[DFT-HSE06] tetragonal Co4PdSe8 (#119), neutral Co vacancy defect, 26-atom supercell, referenced to the pure elements (remark: doubtful: it includes the strain energy of another functional's geometry): energy of formation = 2.51 eV
[PBEsol+D3(BJ)] K2LiInAs2 (Cmce), (110) surface, 9.9 Å film (remark: doubtful: it includes the strain energy of another functional's geometry): specific surface energy = 0.76 J m⁻²
[DFT-PBEsol] tetragonal ZnGeAs2 (zinc germanium arsenide) (#115), Bi replacing Ge, site fraction 1/8: density of states within about 0.4 eV of the Fermi energy = 0.136 states/eV per atom
[DFT-PBEsol] (11-20)-oriented rhombohedral TaCoNiSi3 surface (#160), 5.8 Å thin film: specific surface energy = 2.18 J m⁻²
[DFT-HSE06] trigonal SrAg6In4 (#143), Tl replacing In (11-fold site), site fraction 1/12: substitutional energy = 0.35 eV
[DFT-HSE06] (110)-oriented orthorhombic Ca2Ag surface (#62), 5.3 Å thin film: computed energy band gap = 0.00 eV
[DFT-PBEsol] (010)-oriented orthorhombic Pb3Sn2Se5 surface (#71), 9.1 Å thin film: specific surface energy = 0.28 J m⁻²
[DFT-r2SCAN] tetragonal Ba7Bi3O2 (#139), W replacing Bi (9-fold site), site fraction 1/6: substitutional energy = 7.73 eV